Computed values

InGaPAs (space group P-4m2), -1.2% biaxial strain in the (110) plane
functional: DFT (PBEsol)
E_strain: 2.344 meV per atom
average in-plane stress (tensile positive): -1.271 GPa

MgZn2Se3 (magnesium zinc selenide) (space group Imm2, No. 44), +4.5% uniaxial strain along [001]
functional: PET-OMat-S (machine-learned potential)
E_strain: 6.550 meV per atom
tension-positive uniaxial stress: 1.982 GPa

InGaAl6N8 (space group Pm), -2.4% uniaxial strain along [010]
functional: PET-MAD-S 1.6 (machine-learned potential)
E_strain: 6.406 meV per atom
tension-positive uniaxial stress: -7.744 GPa

SiGe (space group P-3m1, No. 164), +2.4% biaxial strain in the (11-20) plane, other dimensions held
functional: Tersoff (force field)
E_strain: 15.24 meV per atom
average in-plane stress (tensile positive): 4.538 GPa

ZrCuPb2 (space group P4/nmm), +1.2% biaxial strain in the (001) plane
functional: EAM (force field)
remark: doubtful: it relaxed to a cell whose proportions differ from the given one's by over 8%
E_strain: 1.448 meV per atom
average in-plane stress (tensile positive): 0.787 GPa

SnGeO4 (space group P-42_1m, No. 113), +1.12% shear strain between [100] and [001]
functional: PET-OMat-S (machine-learned potential)
E_strain: 0.430 meV per atom
shearing stress: 1.101 GPa

Rh-Co compound Rh3Co7 (space group P3m1, No. 156), +2% biaxial strain in the (0001) plane, other dimensions held
functional: PET-OMat-S (machine-learned potential)
E_strain: 11.92 meV per atom
average in-plane stress (tensile positive): 7.861 GPa

Ag-Ga-Bi compound Ag6GaBi (space group Pmm2, No. 25), -2.25% biaxial strain in the (001) plane
functional: SevenNet-0 (machine-learned potential)
E_strain: 3.342 meV per atom
average in-plane stress (tensile positive): -1.208 GPa

hexagonal Gd2O3 (space group P-3m1), +0.5% biaxial strain in the (0001) plane
functional: SevenNet-l3i5 (machine-learned potential)
E_strain: 0.584 meV per atom
average in-plane stress (tensile positive): 1.268 GPa

Ge3SiO8 (space group R-3), -1% biaxial strain in the (10-10) plane
functional: r2SCAN meta-GGA
E_strain: 3.586 meV per atom
average in-plane stress (tensile positive): -6.470 GPa

Mg-W compound MgW (space group Cmmm, No. 65), -2% biaxial strain in the (010) plane
functional: DFT (PBEsol)
remark: doubtful
E_strain: 11.72 meV per atom

arsenic telluride, 2D sheet, -1.5% uniaxial strain along a shortest lattice vector
functional: PET-MAD-S 1.6+D3(BJ) (machine-learned potential)
E_strain: 0.980 meV per atom
uniaxial membrane stress (negative in compression): -0.527 N/m